Sc3ZnN (space group Cmcm, No. 63), (110) surface plane, thickness t = 6.3 Å; DFT-PBEsol; γ_surf: 1.54 J m⁻²
V4GaSiN2 (space group P-6m2, No. 187), In_V (site 1 of 2), 1 out of 16; DFT-PBEsol; mean density of states in a window of roughly ±0.4 eV centred on EF: 0.718 states/eV per atom
FePt4 (space group I4/m), (110) surface, 13.0 Å film; DFT-HSE06 (remark: doubtful: it includes the strain energy of another functional's geometry); γ_surf: 2.11 J m⁻²
YNiAl4 (space group P2_1/m, No. 11), V_Ni×, 24-atom supercell, elemental reference states; DFT-r2SCAN; E_f: 2.16 eV
PtCo3 (space group Fmmm, No. 69); DFT-PBEsol; volume: 11.7 Å^3/atom
inverse Heusler Mn2FeAl (space group F-43m, No. 216); DFT-r2SCAN; mean density of states in a window of roughly ±0.2 eV centred on EF: 1.127 states/eV per atom; average vF: 2.514 10⁵ m/s; spin polarization near the Fermi level: -64.07 %; maximum local spin moment: 3.514 Bohr magnetons
Zr6IrSb2 (space group P31m, No. 157), Sb_Zr× (14-fold site), 27-site supercell; DFT-r2SCAN; mean density of states in a window of roughly ±0.4 eV centred on EF: 0.673 states/eV per atom
Rb2Ga2As2O (space group C2/m, No. 12); DFT-PBEsol; electron effective mass m*: 0.25 mₑ